Crystal  Symmetry  Case  Method  Remark  Result
tetragonal RhCu<sub>3</sub>Co<sub>4</sub>Hf<sub>8</sub>  I4/mmm  -  PET-OMat-S (machine-learned potential)  -  B<sub>0</sub> 142 GPa
CaSc2Pt3  P4/mmm  -  PET-MAD-S 1.6 (machine-learned potential)  -  B<sub>0</sub> 90 GPa
orthorhombic Pt<sub>2</sub>YSi  Pnma  (100) surface plane, 10.9 Å thin film  PBEsol  -  E<sub>surf</sub> 2.02 J m-2
tetragonal Ni<sub>5</sub>GeS<sub>2</sub>  I4/mmm  oxygen incorporated on the sulfur sublattice, substituted fraction x = 1/8  r²SCAN  doubtful: it includes the strain energy of another functional's geometry  substitution energy E<sub>sub</sub> 0.25 eV
monoclinic W<sub>8</sub>Nb<sub>2</sub>Ta  C2/m  (100) surface plane, 7.8 Å thin film  HSEsol  -  DOS near E<sub>F</sub> (about ±0.2 eV) 0.681 states/eV per atom
YScGa  P4/nmm  (100) surface, 10.6 Å film  HSEsol  -  DOS near E<sub>F</sub> (about ±0.2 eV) 0.984 states/eV per atom
tetragonal Cu<sub>2</sub>LaMg<sub>6</sub>  P4/mmm  neutral magnesium-site vacancy (site 3 of 3), calculated in a cell of 72 atoms  HSEsol  -  DOS near E<sub>F</sub> (about ±0.4 eV) 0.455 states/eV per atom
double perovskite CoFeLa<sub>2</sub>O<sub>6</sub>  R-3  tin incorporated on the cobalt sublattice, substituted fraction x = 1/4  r²SCAN  -  unit-cell edge length a 5.549 angstrom; lattice constant c 13.37 angstrom; mean dopant–neighbour distance over the 6 closest atoms 2.027 angstrom; ΔV<sub>atom</sub>/V<sub>atom</sub> 3.521 %